- Al₅V (10-10) surface [P6₃22], 4.2 Å thick layer: DFT (r2SCAN) work function 4.15 eV
- CuNiYSi₂ (100) surface [I-4m2], 9.8 Å thick layer: DFT-PBEsol work function 4.32 eV
- HfSc₂B₆ (10-10) surface [P6/mmm], 18.8 Å thick layer: WC work function 3.44 eV
- AgSb₂Te₄ [R-3m], freestanding sheet, number of layers: 2: HSE06+D3(BJ) work function 4.99 eV